Simulation summary

compound & functional & remark & Ru–Cl distance in the transition state, breaking bond [angstrom] & r(Al···Cl) of the newly forming bond in the transition structure [angstrom] & ν_imag of the transition state (magnitude, slab frozen) [cm⁻¹] & q_ads(TS), net Bader charge [e] & zero-point energy correction to the forward activation energy [eV] \\
\hline
the reaction Al(CH3CH(CH2)CH3)3* + RuCl4* → Al(CH3CH(CH2)CH3)3Cl* + RuCl3* on Al-terminated RuAl(100) & rev-vdW-DF2 & further bonds break past the saddle & 3.24 & 4.12 & 75 & -3.71 & -0.01 \\